compound	space group	system	method	remark	result	experiment
RbVF4·2H2O	C2/c, No. 15	(10-1) facet, terminated by H over FHO	r2SCAN+U	-	specific surface energy 0.23 J/m2	-
BiIn2Se4	P4/nnc	Sb on Se's site	r2SCAN+rVV10 with HSE06 band edges	-	number of unpaired spins in charge state +3 0.00; number of unpaired spins in charge state +2 1; number of unpaired spins in charge state +1 0.00; number of unpaired spins in charge state 0 1; number of unpaired spins in charge state -1 0.00	-
BiTaO4	Pnna	N on O's site, site 8e at 0.08 0.1 0.91	r2SCAN with HSE06 band edges	further charges may be stable	zero-phonon line for electron capture in charge state 0 2.90 eV; Franck–Condon shift for electron capture at charge 0 1.19 eV; average phonon energy ⟨ħω⟩ for electron trapping at a defect of charge 0 46 meV; lower limit of the Huang-Rhys parameter for electron capture at q = 0 25.8; classical barrier for nonradiative electron capture in the 0 charge state 0.61 eV; Eem (radiative e⁻ capture, initial charge 0) 1.70 eV	-
double perovskite tricalcium tungstate	-	-	r2SCAN	-	formation energy relative to the convex hull 8 meV atom⁻¹; atomization energy per atom 6.19 eV atom⁻¹; volumetric mass density 5.18 g cm⁻³; heat of formation with spin-orbit effects included -3.054 eV atom⁻¹	formation enthalpy = -2930.5 kJ/mol (298 K)
chalcopyrite magnesium silicon arsenide	I-42d, No. 122	(101) facet, terminated by a half layer of As over Mg, from the bulk band edges	r2SCAN	-	VBM depth below vacuum 4.79 eV	-
ilmenite-type zinc metatitanate	-	Ti antisite on the Zn site, growth conditions giving the lowest defect formation energy	r2SCAN with HSE06 band edges	further charges may be stable	formation energy with the Fermi level at midgap -1.42 eV	-
AgMg2InTe4	I-42m, No. 121	Ag vacancy	r2SCAN+rVV10 with HSE06 band edges	further charges may be stable	(-/0) level relative to the valence band maximum 0.23 eV; (-/0) level's depth below the conduction band minimum 1.82 eV	-
beta-silicon nitride	-	defect pair of Si-site Al and N-site O	HSE06	the host may rearrange around Al_Si–O_N(-2); the host may rearrange around O_N(-1)	pair binding energy (> 0 is attractive) for (Al_Si-O_N)′′ from Al_Si′ + O_N′ -0.24 eV	-